We ran r2SCAN+rVV10 on ordered MnTe0.5Se1.5 in P-3m1, no. 164 and found that its enthalpy of formation is -0.61 eV atom⁻¹.